Ce4Pa3UN8 [R-3m]; r²SCAN; ΔH_f: -1.75 eV per atom
Sm2Mn12P7 [P-6]; r²SCAN; ΔH_f: -0.75 eV per atom
CH2ClHgN5 [P21/c]; r2SCAN+rVV10; ΔH_f: -0.04 eV per atom
CaRh3O4 [Pm-3n]; r²SCAN; ΔH_f: -1.42 eV per atom
HfV6Sn6 [P6/mmm]; r²SCAN; ΔH_f: -0.20 eV per atom
Y2Mg3Cu2 [C2/m]; r²SCAN; ΔH_f: -0.16 eV per atom
TlTaI6 [C2/c]; r2SCAN+rVV10; ΔH_f: -0.58 eV per atom
La2GaAl7 [P-4m2]; r²SCAN; ΔH_f: -0.40 eV per atom
PdPtAl [Pnma]; r²SCAN; ΔH_f: -0.88 eV per atom
CoIrPt [I4mm]; r²SCAN; ΔH_f: 0.01 eV per atom
LaRhF7 [P21/c]; r²SCAN; ΔH_f: -2.94 eV per atom
LaZnGeF [P4/nmm]; r²SCAN; ΔH_f: -1.94 eV per atom